First-principles data

When H interstitial in low-density amorphous InGaZnO<sub>4</sub> (4.75 g/cm³) (sample-averaged) is calculated with HSE06 + transition-state theory with r²SCAN prefactors (remark: a learned potential made the glass; the activation energy is too high, to judge by measurements), the activation energy of the defect's diffusivity (charge +1, 100 to 400 °C) is 1.51 eV.